Calculated properties

a mean-field microkinetic model on r2SCAN+rVV10//rev-vdW-DF2 (worse than guessing on published processes) gives thermal ALD of ZrSi₂ on Si-terminated ZrSi₂(021) (setting with c < a < b) by sequential exposure to Zr(N(CH₃)₂)4 and then SiH₄ (doses: 10 Pa for 2 s then 100 Pa for 10 s, with 5 s purges) (remark: this model missed its lab check; growth from the precursor alone may be false; the model has no sink for the precursor's carbon, so any that stays limits growth; unlimited, CVD-like growth from an endless supply of gas, with solid C favoured; the precursor alone deposits more if its residues can form a compound; not yet steady) a net areal density of Si atoms added per cycle at 400 °C of 0.57 atoms/nm² and a net areal density of Zr atoms added per cycle at 400 °C of 0.29 atoms/nm².

a mean-field microkinetic model on r2SCAN+rVV10//rev-vdW-DF2 (worse than guessing on published processes) predicts that thermal ALD of TiSi₂ on the Si-terminated (021) surface of C49-phase TiSi₂ (axes a < c < b), TiF₄ then SiHCl₃ then H₂ (doses: 10 Pa for 2 s then 100 Pa for 10 s then 100 Pa for 10 s, with 5 s purges) (remark: this model missed its lab check; some by-products' volatility is assumed; self-limited growth; the amount may depend on the film's assumed reach; the outcome rests on a by-product's vapour pressure, which is very unsure) has a net areal density of Si atoms added per cycle at 400 °C of 0.36 atoms/nm² and a net areal density of Ti atoms added per cycle at 400 °C of 0.21 atoms/nm².

a mean-field microkinetic model on rev-vdW-DF2 (worse than guessing on published processes) predicts that thermal ALD of Ti5Si3 on Si/Ti-terminated Ti5Si3(0001) from Ti(N(CH3)2)4, then SiH4 (doses: 10 Pa for 2 s then 100 Pa for 10 s, with 5 s purges) (remark: this model missed its lab check; the model has no sink for the precursor's carbon, so any that stays limits growth; no growth of Ti5Si3; that may be false, as this functional puts deposition too far uphill) has a net areal density of Si atoms added per cycle at 200 °C of 0.00 atoms/nm² and a net areal density of Ti atoms added per cycle at 200 °C of 0.00 atoms/nm².

a mean-field microkinetic model on RPBE//rev-vdW-DF2 (worse than guessing on published processes) predicts that thermal TiSi ALD on Si-terminated TiSi(210) (b < c < a) using a TiBr₄/SiH₃CH₃ pulse sequence (doses: 10 Pa for 2 s then 100 Pa for 10 s, with 5 s purges) (remark: this model missed its lab check; saturation is unsure, as dense layers rebuild the surface; no growth of TiSi, with solid C favoured; that may be false, as this functional puts deposition too far uphill) has a net areal density of Si atoms added per cycle at 100 °C of 0.00 atoms/nm², a net areal density of Ti atoms added per cycle at 100 °C of 0.00 atoms/nm², a net areal density of Si atoms added per cycle at 200 °C of 0.00 atoms/nm², a net areal density of Ti atoms added per cycle at 200 °C of 0.00 atoms/nm², a net areal density of Si atoms added per cycle at 300 °C of 0.00 atoms/nm² and a net areal density of Ti atoms added per cycle at 300 °C of 0.00 atoms/nm².